First-principles data

DFT-HSE06 run on cubic ordered GaSb0.875P0.125 (No. 216) finished: calculated bandgap = 0.33 eV
HSE06+D3(BJ) run on trigonal Mo2Ti2S5Te3 (No. 156) finished: calculated bandgap = 0.00 eV
DFT-r2SCAN run on orthorhombic ordered Ge0.5Si0.5O2 (No. 65), (001)-plane biaxial strain: -2% finished: calculated bandgap = 4.28 eV
HISS run on tetragonal PbGe4C (No. 119), at a pressure of 3 GPa finished: calculated bandgap = 0.00 eV
evGW@r2SCAN run on InGa2Sb3 (I-4m2) finished: calculated bandgap = 0.66 eV
N12 run on tetragonal MoAs (No. 129) finished: calculated bandgap = 0.00 eV
vdW-DF3-opt2 run on tetragonal B2NP (No. 115) finished: calculated bandgap = 1.22 eV
HSE12s run on tetragonal SnSrRb2Te4 (No. 121) finished: calculated bandgap = 2.00 eV
DFT-HSE06 run on triclinic Ga2InP2As (No. 1) finished: calculated bandgap = 1.66 eV
DFT-r2SCAN run on In2Al2AsBi3 (P3m1), on the lattice of In2Al2AsSb3 finished: calculated bandgap = 0.00 eV
DFT-HSE06 run on tetragonal MoTi3Ge2 (No. 123) finished: calculated bandgap = 0.00 eV
DD-r2SCANH run on rhombohedral SnPbSc2O6 (No. 146) finished: calculated bandgap = 4.24 eV